{"compound": "CoMnTc₂O₆", "space_group": "R3", "method": "r2SCAN+U", "density ρ [g cm⁻³]": 6.10, "signed distance to the hull of all other phases (positive above) [meV/atom]": 10}